{"compound": "LaTaSi3", "space_group": "P6_3/mmc", "method": "r2SCAN+SOC", "near-Fermi-level density of states (DOS, window half-width ≈ 0.2 eV) [states/eV per atom]": 0.417}
{"compound": "Mo3Ru5", "space_group": "P-6m2", "method": "GGA-PBEsol", "remark": "without LO-TO splitting", "highest-frequency Γ mode without LO–TO splitting [cm-1]": 235}
{"compound": "SnZrO3", "space_group": "R-3", "system": "Zr_i× center, supercell of 40 atoms", "method": "HSE06 hybrid DFT", "calculated widest band gap in the vicinity of the Fermi level [eV]": 1.147, "calculated E_LUMO − E_HOMO [eV]": 1.147}
{"compound": "TaWMo2S8", "space_group": "Pm", "system": "neutral Mo-on-S antisite (site 5 of 8), 24-atom cell, from the pure elements", "method": "HSE06 hybrid DFT", "remark": "doubtful: it includes the strain energy of another functional's geometry", "defect formation enthalpy ΔHf [eV]": 4.44}
{"compound": "ScGa2AlN4", "space_group": "Cmmm", "system": "neutral Sc vacancy, 32-atom cell, from the pure elements", "method": "SCAN+rVV10", "remark": "doubtful: it includes the strain energy of another functional's geometry", "defect formation enthalpy ΔHf [eV]": 9.02}
{"compound": "Au4GaSnSb2", "space_group": "I4/mmm", "system": "(1 0 0) surface, thickness t = 11.2 Å", "method": "HISS", "calculated Eg [eV]": 0.00}
{"compound": "ScNi4Ga", "space_group": "F-43m", "system": "Co substituting for Ni, 1 in 16", "method": "r2SCAN meta-GGA", "near-Fermi-level density of states (DOS, window half-width ≈ 0.4 eV) [states/eV per atom]": 0.759}
{"compound": "NbTi2Si3C6", "space_group": "P3m1", "system": "Nb_Si× center (site 1 of 3), 48-atom supercell, elemental reference states", "method": "HSE06 hybrid DFT", "remark": "doubtful: it includes the strain energy of another functional's geometry", "defect formation enthalpy ΔHf [eV]": 0.62}
{"compound": "V5Te4", "space_group": "I4/m", "method": "r2SCAN meta-GGA", "remark": "doubtful", "V/N [A^3/atom]": 23.1}
{"compound": "Ba3AuGa", "space_group": "Fmmm", "method": "rev-vdW-DF2", "near-Fermi-level density of states (DOS, window half-width ≈ 0.4 eV) [states/eV per atom]": 0.840}
{"compound": "TaRhCu2Ni2", "space_group": "Imm2", "method": "r2SCAN meta-GGA", "transverse elastic wave velocity in the polycrystal [km/s]": 2.966, "θD^el [K]": 428.4}
{"compound": "Sc2GaAlN4", "space_group": "Pm", "system": "V_N× center (next to 1 Al, 2 Ga and 1 Sc), supercell of 32 atoms", "method": "DD-r2SCANH", "calculated widest band gap in the vicinity of the Fermi level [eV]": 1.348, "calculated E_LUMO − E_HOMO [eV]": 0.961, "total spin magnetic moment of the cell [μ_B]": 1, "maximum local spin moment [μ_B]": 0.090}
{"compound": "Ca4GeTe2S3", "space_group": "C2", "method": "GGA-PBEsol", "optical absorption threshold at 10 per micron [eV]": 2.598, "reflectance R at λ = 589 nm [%]": 29.18, "refractive index n (λ = 589 nm)": 3.349, "absorption index k at 589 nm": 0.047, "refractive index n (λ = 193 nm)": 1.641, "absorption index k at 193 nm": 1.926}
{"compound": "B11 TiAg", "space_group": "P4/nmm", "system": "Na substituting for Ti, 1 in 16", "method": "vdW-DF2", "remark": "doubtful: it includes the strain energy of another functional's geometry", "ΔE_sub [eV]": 1.61}
{"compound": "Nb3WMo2", "space_group": "Cm", "method": "optB88-vdW", "near-Fermi-level density of states (DOS, window half-width ≈ 0.2 eV) [states/eV per atom]": 0.557}
{"compound": "Cd2Hg2ZnSe5", "space_group": "I-4m2", "system": "(100) surface, 4.2 Å film", "method": "r2SCAN+rVV10", "remark": "doubtful: it includes the strain energy of another functional's geometry", "surface energy σ [J/m^2]": 0.34}